* HgRbCl₂F (P2₁/m, #11): r²SCAN+rVV10 shifted to the HSE06 gap refractive index at 589 nm (at 29° from c) 1.74, refractive index at 589 nm (along b) 1.84, refractive index at 589 nm (at 42° from a) 1.86
* YbBr₂ (ytterbium(II) bromide) (Pbcn, #60): r²SCAN shifted to the HSE06 gap + spin-orbit coupling refractive index at 589 nm (along a) 1.92, refractive index at 589 nm (along b) 1.97, refractive index at 589 nm (along c) 1.99